DFT results

PBEsol ΔSCF on r2SCAN+rVV10 geometries run on clean (110) surface of molybdenum, S atom (in C6H13S; bonded to C, and to 4 Mo of the surface) of reacted HexSH (split into C6H13S (on Mo) and H (on Mo)), surface concentration Γ = 0.89 nm⁻² (remark: its lab check passed, but had no case like this; other products may be lower) finished: S 2p3/2 XPS peak position on a Fermi-referenced binding-energy scale calibrated with one measured line = 163.02 eV
RPBE ΔSCF on r2SCAN+rVV10 geometries run on Ru(0001) slab with an ordered (2×2) overlayer of O adatoms in threefold hcp positions (¼ monolayer), S atom (bonded to H and C, and to Ru of the surface; donating an H bond to O) of intact adsorbed MeSH, surface concentration Γ = 0.99 nm⁻² (remark: its lab check passed, but had no case like this) finished: S 2p3/2 XPS peak position on a Fermi-referenced binding-energy scale calibrated with one measured line = 163.45 eV